Within r²SCAN+rVV10, the reaction Si3H8(g) + H* → Si2H5* + SiH4(g) (exchange with a surface group; the molecule's Si atom gives one of its own H atoms to the leaving group, and takes the surface's) at a surface Si atom on Si(111) with hydrogen termination (1.15 nm² surface cell) (remark: the saddle covers only part of the step) is found to have a Si-Si distance at the transition state (a bond that the reaction forms) of 3.45 Å, a Si-H distance at the transition state (a bond that the reaction forms, shorter of two) of 1.61 Å, a Si-H distance at the transition state (a bond that the reaction forms, longer of two) of 2.19 Å, a Si-Si distance at the transition state (a bond that the reaction breaks) of 2.80 Å, a Si-H distance at the transition state (a bond that the reaction breaks, shorter of two) of 1.52 Å and a Si-H distance at the transition state (a bond that the reaction breaks, longer of two) of 1.68 Å.